substitutional Ga on the Si site near the interface of SiO$_{2}$ on the polar faces of Al$_{0.25}$Ga$_{0.75}$N, 2.3 Å into the amorphous SiO2 from interface 1, the metal face, (0001), of Al0.25Ga0.75N against SiO2, at a site bonded to 4 O, Fermi level at the VBM of Al0.25Ga0.75N, against α-Ga and Si
functional: DFT (r2SCAN)
remark: one site in one model; not converged with the cell's size; not checked against measurements
defect formation energy in charge state +1: 5.53 eV

CH2C(CH2)NH adsorbed on Hf/N-terminated HfN(100)
functional: rev-vdW-DF2
remark: this method missed its lab check
formation energy taking CH$_{4}$(g), NH$_{3}$(g) and H$_{2}$(g) as reference states: 1.55 eV

AlH$_{3}$Cl on Al-terminated NiAl(100)
functional: r2SCAN+rVV10//rev-vdW-DF2
remark: the same calculation in rev-vdW-DF2 missed its lab check
formation energy relative to Al(s), HCl(g) and H$_{2}$(g): -3.71 eV

In on Al's site near the interface of Al2O3 on As-terminated In0.5Ga0.5As(001), 5.1 Å into the amorphous Al2O3 from interface 1, the upper As-terminated (001) face of In0.5Ga0.5As against Al2O3, at a site bonded to 5 O, Fermi level at the VBM of In0.5Ga0.5As, against tetragonal In and fcc Al
functional: HISS
remark: one site in one model; includes a wider rearrangement of the stack; not converged with the cell's size; a hybrid's energy for a metal is a doubtful reference; not checked against measurements
defect formation energy in charge state -2: 6.35 eV